r²SCAN+rVV10 predicts that triclinic C26H10F2N4S2 [#2] has an electron effective mass m_n* (density of states) of 2.6 m_0, an effective conduction band density of states (300 K) of 1.1e+20 cm^-3, an energy separation between the two lowest conduction bands of 2.32 eV, a hole effective mass m_h* of 3.3 m_0, a density-of-states mass m_d* for holes of 4.5 m_0 and an effective density of states at the valence band edge at room temperature of 2.4e+20 cm^-3. r²SCAN+U predicts that monoclinic K3MnO3 [#14] has an electron effective mass m_n* (density of states) of 1.6 m_0, an effective conduction band density of states (300 K) of 5.3e+19 cm^-3, a spacing of the two lowest conduction bands in the spin channel of the CBM of 0.02 eV, a hole effective mass m_h* of 23 m_0, a density-of-states mass m_d* for holes of 14 m_0 and an effective density of states at the valence band edge at room temperature of 1.4e+21 cm^-3. r²SCAN+U predicts that triclinic CrF5MgS [#2] has an electron effective mass m_n* (density of states) of 2.4 m_0, an effective conduction band density of states (300 K) of 9.1e+19 cm^-3, a spacing of the two lowest conduction bands in the spin channel of the CBM of 0.04 eV, a hole effective mass m_h* of 1.3 m_0, a density-of-states mass m_d* for holes of 5.9 m_0 and an effective density of states at the valence band edge at room temperature of 3.6e+20 cm^-3. DFT-r2SCAN predicts that triclinic Al2B28Zr [#1] has an electron effective mass m_n* (density of states) of 1.4 m_0, an effective conduction band density of states (300 K) of 4.3e+19 cm^-3, an energy separation between the two lowest conduction bands of 0.53 eV, a hole effective mass m_h* of 1.2 m_0, a density-of-states mass m_d* for holes of 1.5 m_0 and an effective density of states at the valence band edge at room temperature of 4.6e+19 cm^-3. r²SCAN+rVV10 predicts that monoclinic C4H10CdN6OS2 [#13] has an electron effective mass m_n* (density of states) of 6.2 m_0, an effective conduction band density of states (300 K) of 3.9e+20 cm^-3, an energy separation between the two lowest conduction bands of 0.00 eV, a hole effective mass m_h* of 2.4 m_0, a density-of-states mass m_d* for holes of 5.5 m_0 and an effective density of states at the valence band edge at room temperature of 3.2e+20 cm^-3. DFT-r2SCAN predicts that monoclinic AsCa2O7V [#8] has an electron effective mass m_n* (density of states) of 13 m_0, an effective conduction band density of states (300 K) of 1.2e+21 cm^-3, an energy separation between the two lowest conduction bands of 0.01 eV, a hole effective mass m_h* of 4.0 m_0, a density-of-states mass m_d* for holes of 4.3 m_0 and an effective density of states at the valence band edge at room temperature of 2.2e+20 cm^-3. DFT-r2SCAN gives hexagonal LiNaO2 [#194] an electron effective mass m_n* (density of states) of 0.66 m_0, an effective conduction band density of states (300 K) of 1.3e+19 cm^-3, an energy separation between the two lowest conduction bands of 2.54 eV, a hole effective mass m_h* of 3.9 m_0, a density-of-states mass m_d* for holes of 5.9 m_0 and an effective density of states at the valence band edge at room temperature of 3.6e+20 cm^-3. DFT-r2SCAN gives MgAuF5 [P-1] an electron effective mass m_n* (density of states) of 11 m_0, an effective conduction band density of states (300 K) of 8.9e+20 cm^-3, an energy separation between the two lowest conduction bands of 3.91 eV, a hole effective mass m_h* of 3.7 m_0, a density-of-states mass m_d* for holes of 5.7 m_0 and an effective density of states at the valence band edge at room temperature of 3.4e+20 cm^-3. r²SCAN+rVV10 predicts that orthorhombic CsKPdTe2 [#44] has an electron effective mass m_n* (density of states) of 2.0 m_0, an effective conduction band density of states (300 K) of 7.1e+19 cm^-3, an energy separation between the two lowest conduction bands of 2.21 eV, a hole effective mass m_h* of 0.68 m_0, a density-of-states mass m_d* for holes of 0.94 m_0 and an effective density of states at the valence band edge at room temperature of 2.3e+19 cm^-3. r²SCAN+rVV10 predicts that Cs2KGaAs2 [Ibam] has an electron effective mass m_n* (density of states) of 0.19 m_0, an effective conduction band density of states (300 K) of 2e+18 cm^-3, an energy separation between the two lowest conduction bands of 0.44 eV, a hole effective mass m_h* of 1.2 m_0, a density-of-states mass m_d* for holes of 2.4 m_0 and an effective density of states at the valence band edge at room temperature of 9.6e+19 cm^-3. r²SCAN+U predicts that KFeGe2O6 [C2/c] has an electron effective mass m_n* (density of states) of 20 m_0, an effective conduction band density of states (300 K) of 2.2e+21 cm^-3, a spacing of the two lowest conduction bands in the spin channel of the CBM of 0.00 eV, a hole effective mass m_h* of 7.4 m_0, a density-of-states mass m_d* for holes of 8.8 m_0 and an effective density of states at the valence band edge at room temperature of 6.5e+20 cm^-3. DFT-r2SCAN predicts that orthorhombic PrS3Sc [#62] has an electron effective mass m_n* (density of states) of 1.7 m_0, an effective conduction band density of states (300 K) of 5.6e+19 cm^-3, an energy separation between the two lowest conduction bands of 0.00 eV, a hole effective mass m_h* of 0.69 m_0, a density-of-states mass m_d* for holes of 0.83 m_0 and an effective density of states at the valence band edge at room temperature of 1.9e+19 cm^-3.